Simulation summary

ZrCo2Zn (Fm-3m) was studied in r²SCAN, where its ΔH_f equals -0.19 eV/atom.
ScGe2SbSe4S (Cm) was studied in GGA-PBEsol, where its ΔH_f equals -0.64 eV/atom.
Within LDA, TlNaCdO2 (C2/m) is found to have a ΔH_f of -1.02 eV/atom.
CdHg3TeSSe2 (Amm2) was studied in LDA (remark: doubtful: it includes the strain energy of another functional's geometry), where its ΔH_f equals -0.23 eV/atom.
Within r2SCAN+D3(BJ)-ATM, ordered SrS0.25Se0.75 (Pmmm) is found to have a ΔH_f of -2.44 eV/atom.
Sr2CaS3 (P-3m1) was studied in r²SCAN, where its ΔH_f equals -2.45 eV/atom.
Within vdW-DF3-opt1, Ba2SrPbSe4 (P2/m) is found to have a ΔH_f of -1.73 eV/atom.
TaNb3Pt (Cm) was studied in LDA (remark: doubtful: it includes the strain energy of another functional's geometry), where its ΔH_f equals -0.25 eV/atom.
Mo4C3 (Cmmm) was studied in vdW-DF-cx (remark: doubtful: it includes the strain energy of another functional's geometry), where its ΔH_f equals -0.10 eV/atom.
Within r²SCAN, RbKZnO2 (I4mm) is found to have a ΔH_f of -1.41 eV/atom.
Within LDA, Pt2AuIn (P4/mmm) is found to have a ΔH_f of -0.34 eV/atom.
NaVNiAs2 (I-4m2) was studied in HSE (remark: doubtful: it includes the strain energy of another functional's geometry), where its ΔH_f equals -0.48 eV/atom.
W2O2IBr3 (P1) was studied in rVV10 (remark: doubtful: it relaxed to a cell whose proportions differ from the given one's by over 8%), where its ΔH_f equals -1.25 eV/atom.
Within AM05, Ti2NbCu (Fm-3m) is found to have a ΔH_f of 0.01 eV/atom.
Within HSE, HfTi3Sn2C6 (P3m1) (remark: doubtful: it includes the strain energy of another functional's geometry) is found to have a ΔH_f of 0.08 eV/atom.
Ag2Ga2S3Te (C2) was studied in PET-OMat-S (machine-learned potential), where its ΔH_f equals -0.44 eV/atom.
TiNbAl4 (Amm2) was studied in LDA, where its ΔH_f equals -0.41 eV/atom.
CaCdBi2S4Br2 (C2/m) was studied in r2SCAN+rVV10, where its ΔH_f equals -1.19 eV/atom.
Within GGA-PBEsol, Sr2CoAuN (P4/mmm) is found to have a ΔH_f of -0.63 eV/atom.
Sn2Ge4SeTe5 (P3m1) was studied in rev-vdW-DF2, where its ΔH_f equals -0.22 eV/atom.
Within BLYP, Hf2Ti2Al3 (P6/mmm) is found to have a ΔH_f of -0.25 eV/atom.
Ba2CrTaO6 (Fm-3m) was studied in WC (remark: not the ground state; doubtful: it includes the strain energy of another functional's geometry), where its ΔH_f equals -2.85 eV/atom.
Ca6InGaO2 (Fm-3m) was studied in GGA-PBEsol, where its ΔH_f equals -1.44 eV/atom.
Within GGA-PBEsol, NbB4 (P6_3/mmc) is found to have a ΔH_f of -0.25 eV/atom.